compound; space group; system; functional; remark; ΔE_sub [eV]
MoZn6; Fm-3m, cubic; Au_Zn center, 1 in every 24 substituted; optB88-vdW; doubtful: it includes the strain energy of another functional's geometry; 0.4
C3Mo2Ti2; R-3m, rhombohedral; N_C center (next to 6 Ti), 1 in every 12 substituted; DFT-HSE06; doubtful: it includes the strain energy of another functional's geometry; -2.2
phi-AgIn2; -; Co_Ag center, 1 in every 8 substituted; MACE-MPA-0 (machine-learned potential); -; 0.5
stishovite (silica); -; Se_Si center, 1 in every 8 substituted; PBEsol+D3; doubtful: it includes the strain energy of another functional's geometry; 9.3
AlO6Sc2Y; R3, rhombohedral; In_Al center, 1 in every 4 substituted; PET-OMat-S (machine-learned potential); -; 3.4
tI32-BaGe3; -; Sr_Ba center (12-fold site), 1 in every 8 substituted; MACE-MPA-0 (machine-learned potential); -; 0.1
FNa3Te; R-3m, rhombohedral; Se_Te center, 1 in every 7 substituted; DFT-r2SCAN; -; -0.3
Ba2Cu2Cd2S5; C2/m; Ni substituting for Cu, 1 in 6; DFT-r2SCAN; -; 0.4
CuPd3Sb4Sr2; P-4m2, tetragonal; Bi_Sb center (site 3 of 3), 1 in every 16 substituted; DFT-HSE06; -; 0.5
Cu (copper); C2/m, monoclinic; Pd_Cu center (site 1 of 2), 1 in every 27 substituted; DFT-HSE06; doubtful: it includes the strain energy of another functional's geometry; -0.7
GdNi2; Fd-3m; La substituting for Gd, 1 in 8; PET-OMat-S (machine-learned potential); -; 0.3
Pd3Bi; Pmma; Mg substituting for Bi (site 2 of 2), 1 in 8; DFT-HSE06; -; -0.8